Calculated properties

Ag₃CuI₄ in P4̄3m
functional: r²SCAN+rVV10
G-modulus: 5 GPa
E-modulus: 16 GPa

SnAs in C2/m
functional: HSE06 hybrid DFT
computed E_gap: 0.52 eV

NiMn2O4 in P4122
functional: r²SCAN+U
G-modulus: 58 GPa
E-modulus: 158 GPa

BeZnSnGeP4 in I-4
functional: r2SCAN meta-GGA
mass per unit volume: 4.07 g cm⁻³
E_hull (compound itself excluded from the hull): 14 meV/atom
cohesive energy of the solid: 3.54 eV atom⁻¹

Ag2CdGeS4 in Pna21, (100) surface
functional: r2SCAN meta-GGA
surface formation energy: 0.28 J/m2

(100)-oriented Ru₂Si surface in Fm3̄m
functional: r2SCAN meta-GGA
surface formation energy: 2.05 J/m2

LiCa7Y2BiS4F16 in Cmmm, (010) surface
functional: r²SCAN+rVV10
surface formation energy: 0.34 J/m2

LiGaGe₂Si₅As₂ in Cm
functional: r²SCAN+rVV10
formation energy from the elements: -0.17 eV atom⁻¹

GeS₂ in I4̄2d
functional: r²SCAN with the gap of HSE06, with independent particles
532 nm k value of the film: 0.00
optical constant n of the film at a wavelength of 532 nm: 2.46

WC-type ZrTe
functional: Boltzmann transport in two models of scattering (r²SCAN's bands fitted to HSE06's, with spin-orbit coupling)
two-signed thermoelectric power at T = 600 K: -37 μV K⁻¹

(331)-oriented Fe₃Rh surface in Fm3̄m
functional: r2SCAN meta-GGA
vacuum work function: 4.38 eV

Ga₂BiSb₂ in R3m
functional: r2SCAN meta-GGA
formation energy from the elements: -0.13 eV atom⁻¹